DFT results

Crystal; Space group; System; Functional; Remark; Result
HfZr3N4; Imm2; (100) surface, 6.3 Å film; DFT (r2SCAN); -; "⟨dNN⟩ 2.135 angstrom; slab thickness between the outermost nuclei 4.673 angstrom; shortest interatomic distance 2.062 angstrom"
Fe6AlAsN2(100) surface; I-42m, no. 121; 7.8 Å thick layer; DFT (PBE); -; "⟨dNN⟩ 1.959 angstrom; slab thickness between the outermost nuclei 6.823 angstrom; shortest interatomic distance 1.784 angstrom"
PtNiAl2; Pmn21; (100) surface, 8.3 Å film; DFT (PBE); -; "⟨dNN⟩ 2.495 angstrom; slab thickness between the outermost nuclei 6.200 angstrom; shortest interatomic distance 2.458 angstrom"
ordered Sb2Se1.5S1.5; -; 2D sheet; DFT (PBEsol); -; "⟨dNN⟩ 2.552 angstrom; distance between the outermost atomic planes 6.833 angstrom; lattice constant a 3.851 angstrom; length of lattice vector b 13.99 angstrom; average nearest-neighbor distance for sulfur atoms 2.510 angstrom; average nearest-neighbor distance for selenium atoms 2.620 angstrom"
zinc-blende indium monophosphide(110) surface; -; 4.2 Å thick layer; DFT (PBEsol); -; "⟨dNN⟩ 2.482 angstrom; slab thickness between the outermost nuclei 2.558 angstrom; shortest interatomic distance 2.482 angstrom"
titanium(II) selenide(10-10) surface; P6_3/mmc, no. 194; 8.7 Å thick layer; DFT (PBEsol); -; "⟨dNN⟩ 2.484 angstrom; slab thickness between the outermost nuclei 7.794 angstrom; shortest interatomic distance 2.417 angstrom"
FeB-type YNi(001) surface; Pnma, no. 62; 10.8 Å thick layer; DFT (PBEsol); -; "⟨dNN⟩ 2.586 angstrom; slab thickness between the outermost nuclei 9.511 angstrom; shortest interatomic distance 2.419 angstrom"
tungsten(IV) telluride; Pmn2_1, no. 31; 2D sheet, 2-layer-thick film; PBE+D3(BJ); -; "⟨dNN⟩ 2.742 angstrom; distance between the outermost atomic planes 11.03 angstrom; mean layer spacing 6.854 angstrom"
NiCu2(100) surface; C2/m, no. 12; 3.8 Å thick layer; DFT (PBE); -; "⟨dNN⟩ 2.414 angstrom; slab thickness between the outermost nuclei 2.172 angstrom; shortest interatomic distance 2.271 angstrom"
InGaSe2; P-3m1; sheet, 1 layer; PBE+D3(BJ); -; "⟨dNN⟩ 2.573 angstrom; distance between the outermost atomic planes 5.133 angstrom; lattice constant a 3.891 angstrom"
FeTi2S4; C2/m; (110) surface, 9.5 Å film; DFT (LDA); doubtful; "⟨dNN⟩ 2.232 angstrom; slab thickness between the outermost nuclei 8.767 angstrom; shortest interatomic distance 2.117 angstrom"
Au; Fm-3m; (111) surface, 4.7 Å film; DFT (PBEsol); -; "⟨dNN⟩ 2.902 angstrom; slab thickness between the outermost nuclei 2.462 angstrom; shortest interatomic distance 2.902 angstrom"